Computed values

crystal; symmetry; system; theory; remark; result; experiment
CeCu2Ge2; I4/mmm; -; r²SCAN; -; maximum site-projected spin moment 0.632 μB; ordered moment = 0.74 μB (for Ce, incommensurate magnetic structure, neutron diffraction)
Al1 Ge1 Ru2; P4/mmm, no. 123; -; r²SCAN; -; "GH 118.0 GPa; aggregate Young's modulus Y (VRH) 303.1 GPa; Poisson's ratio from the Hill-averaged bulk and shear moduli 0.285; longitudinal wave speed cL in a polycrystal 6.442 km s⁻¹; polycrystalline transverse sound velocity 3.535 km s⁻¹; Debye characteristic temperature from elastic data 495.6 K"; -
Mg1 O6 Sn2 Zn1; R3, no. 146; -; GGA-PBEsol; -; B0 156 GPa; -
Ge1 Sb1 Ti1; -; (100)-oriented film, about 7 Å thick, with bismuth in place of the outermost antimony; GGA-PBEsol; -; "mean nearest-neighbour (NN) spacing 2.691 angstrom; z_max − z_min of the atomic positions 5.848 angstrom; substituent–host NN distance in the slab 2.974 angstrom"; -
(110) Co1 Fe1 Ni1 Pt1 surface; P4mm, no. 99; 5.5 Å thin film; LDA; doubtful; net spin moment 1.4 Bohr magnetons per atom; -
Al2 N5 Sc3; R-3m, no. 166; neutral vacancy on the nitrogen sublattice (V_N) (site 3 of 3), 40-atom supercell; GGA-PBEsol; -; "mean outward relaxation of the nearest neighbours around the defect 0.063 angstrom; maximum host-atom displacement 0.078 angstrom"; -
S1 Se1 Ti1; -; neutral vacancy on the selenium sublattice (V_Se) in a sheet, 36-atom supercell; GGA-PBE; -; "z_max − z_min of the atomic positions 3.153 angstrom; mean outward relaxation of the nearest neighbours around the defect 0.350 angstrom; maximum host-atom displacement 0.356 angstrom"; -
CdHgZn2Se2S2; Pm; -; Stillinger-Weber (force field); -; B0 69 GPa; -